Simulation summary

When the complex formed by a substitutional W impurity at the Hf site and a substitutional Sr impurity at the Hf site in monoclinic HfO2 (ground-state configuration in each charge state) is calculated with HSE (remark: the supercell may bias an open shell's anisotropy; it may have changed its form; not checked against measurements), the transition level above the valence band top at -2% biaxial strain in the (001) plane (0/-1) is 3.462 eV.
When the complex formed by a substitutional P impurity at the Si site and a C antisite on the Si site in 4H-SiC (ground-state configuration in each charge state) is calculated with HSE (remark: a charge isn't stable at this strain; not checked against measurements), the transition level above the valence band top at -2% biaxial strain in the (001) plane (+1/-1) is 3.100 eV.